formula  space group  case  functional  distance from Nb to its nearest atom (at the core) [Å]  Löwdin charge of Nb (at the core) [e]  distance of its best site from the core's centre [Å]  excess Voronoi volume of its best site in the clean core [%]
Pt  Fm3̄m, #225  substitutional Nb (Pt site) at the 1/2⟨110⟩ dislocation of edge character, dislocation with b = 1/2⟨110⟩ lying along ⟨112⟩ in the (111) slip plane, defect–image distance 9.6 Å along the line  PBEsol  2.69  0.27  3.5  4.4